methylated a-SiO2 slab modeling SiOCH, bearing 2.8 Si-CH3 groups and 1.4 OH groups per nm², reaction O-[C5H13O2Si]* + MoO2Cl2 → O-MoO2Cl* + [C5H13O2Si]Cl at a full inhibitor layer of trimethoxy(propyl)silane (bound by Si(nPr)(OMe)3 + H* → SiC5H13O2* + CH4O; 0.7 per nm²), 1.45 nm² periodic slab, gas held at 10 Pa by transition-state theory on rev-vdW-DF2//r2SCAN+rVV10 (remark: not checked against measurements; one patch of a glass that a learned potential made; the slab may have a lower form; with estimated vibrations) => log10 of the net rate per site in s⁻¹ at 250 °C, ignoring competing reactions -10.5, log10 of the net rate per site in s⁻¹ at 400 °C, ignoring competing reactions -8.2, log10 of the net rate per site in s⁻¹ at 550 °C, ignoring competing reactions -6.7
amorphous Si3N4 with 4.3 NH2 and 4.3 NH per nm², reaction N-H* + Si(nPr)Cl3 → N-Si(nPr)Cl2* + HCl (Si(nPr)Cl3 = trichloro(propyl)silane), 1.16 nm² cell, gas at 10 Pa by transition-state theory on r2SCAN+rVV10 (remark: this method missed its lab check on sticking probabilities; its edge-sharing tetrahedra may be unusually reactive; one patch of a glass that a learned potential made; the slab has a lower form) => log10 of the net rate per site in s⁻¹ at 150 °C, ignoring competing reactions -2.4, log10 of the net rate per site in s⁻¹ at 250 °C, ignoring competing reactions -2.5, log10 of the net rate per site in s⁻¹ at 350 °C, ignoring competing reactions -2.6, log10 of the net rate per site in s⁻¹ at 450 °C, ignoring competing reactions -2.6
a-Al2O3 (7.2 OH/nm²), reaction [C6H5N]H* + Ru(EtCp)2 → [C6H5N]Ru(EtCp)* + EtCpH (Ru(EtCp)2 = bis(ethylcyclopentadienyl)ruthenium) at a full inhibitor layer of aniline (bound by aniline + OH* → C6H6N* + H2O; 4.5 per nm²), less one molecule per cell,, 1.11 nm² periodic slab, gas held at 10 Pa by transition-state theory on HSE06-D3(BJ)//r2SCAN+rVV10 (remark: not checked against measurements; a higher saddle may lie on the way; crowded by its periodic images; one patch of a glass that a learned potential made; the slab has a lower form; with estimated vibrations) => log10 of the net rate per site in s⁻¹ at 150 °C, ignoring competing reactions -43.0, log10 of the net rate per site in s⁻¹ at 250 °C, ignoring competing reactions -35.3, log10 of the net rate per site in s⁻¹ at 350 °C, ignoring competing reactions -30.0
bare Ru(0001) slab, reaction HfCl4 → HfCl3* + Cl* at a full inhibitor layer of 1,3-dimethylimidazol-2-ylidene (bound by IMe → C5H7N2* + ½ H2; 3.8 per nm²), 1.57 nm² periodic slab, gas held at 10 Pa by transition-state theory on optB88-vdW//r2SCAN+rVV10 (remark: not checked against measurements; an unconfirmed saddle; the product can fall back, so it assumes a further step that takes 1 s; with estimated vibrations) => log10 of the net rate per site in s⁻¹ at 150 °C, ignoring competing reactions -23.7, log10 of the net rate per site in s⁻¹ at 250 °C, ignoring competing reactions -21.7, log10 of the net rate per site in s⁻¹ at 350 °C, ignoring competing reactions -20.3
bare Cu(111), reaction [C6H6N]* + HfCp(NMe2)3 → NMe2* + [C6H6N]Hf(C5H5)(NMe2)2 (HfCp(NMe2)3 = (cyclopentadienyl)tris(dimethylamido)hafnium) at a full inhibitor layer of aniline (bound by aniline → C6H6N* + ½ H2; 5.4 per nm²), less one molecule per cell,, 1.48 nm² cell, gas at 10 Pa by transition-state theory on r2SCAN+rVV10 (remark: not checked against measurements; a higher saddle may lie on the way; a surface atom is drawn up, over an unknown barrier; an inhibitor lifts off the surface, over an unknown barrier; from a constrained structure, not a true saddle; the true top may be higher; with estimated vibrations) => log10 of the net rate per site in s⁻¹ at 150 °C, ignoring competing reactions -29.5, log10 of the net rate per site in s⁻¹ at 250 °C, ignoring competing reactions -24.3, log10 of the net rate per site in s⁻¹ at 350 °C, ignoring competing reactions -20.8
bare W(110) slab, reaction Hf(OiPr)4 → Hf(OiPr)3* + OiPr* (Hf(OiPr)4 = tetraisopropoxohafnium) at a full inhibitor layer of acetic acid (bound by AcOH → C2H3O2* + ½ H2; 7.4 per nm²), 1.48 nm² periodic slab, gas held at 10 Pa by transition-state theory on optB88-vdW//r2SCAN+rVV10 (remark: not checked against measurements; from a constrained structure, not a true saddle; the final products' energy is unknown; with estimated vibrations) => log10 of the net rate per site in s⁻¹ at 150 °C, ignoring competing reactions -97.4, log10 of the net rate per site in s⁻¹ at 250 °C, ignoring competing reactions -79.9, log10 of the net rate per site in s⁻¹ at 350 °C, ignoring competing reactions -67.9
a-HfO2 (6.7 OH/nm²), reaction HfCl4 → HfCl3* + Cl* at a full inhibitor layer of butylphosphonic acid (bound by BuPO3H2 + OH* → PC4H10O3* + H2O; 3.3 per nm²), 1.19 nm² periodic slab, gas held at 10 Pa by transition-state theory on optB88-vdW//r2SCAN+rVV10 (remark: not checked against measurements; a lower path may exist; from a constrained structure, not a true saddle; one patch of a glass that a learned potential made; the product can fall back, so it assumes a further step that takes 1 s; the top may be a constrained point on the way into the layer; with estimated vibrations) => log10 of the net rate per site in s⁻¹ at 150 °C, ignoring competing reactions -0.7, log10 of the net rate per site in s⁻¹ at 250 °C, ignoring competing reactions -2.4, log10 of the net rate per site in s⁻¹ at 350 °C, ignoring competing reactions -4.2
clean TiN (100) facet, reaction Mo(PhEt)2 → C16H19Mo* + H* (by C-H scission, on the surface's metal atoms; Mo(PhEt)2 = bis(ethylbenzene)molybdenum) at a full inhibitor layer of acetylacetone (enol) (bound by Hacac → C5H7O2* + ½ H2; 3.4 per nm²), less one molecule per cell,, 1.78 nm² periodic slab, gas held at 10 Pa by transition-state theory on r2SCAN+rVV10 (remark: not checked against measurements; a product has no bond to the surface, and might desorb; assumes that the H is carried off; its electronic state is in doubt; with estimated vibrations) => log10 of the net rate per site in s⁻¹ at 150 °C, ignoring competing reactions -16.1, log10 of the net rate per site in s⁻¹ at 250 °C, ignoring competing reactions -13.4, log10 of the net rate per site in s⁻¹ at 350 °C, ignoring competing reactions -11.5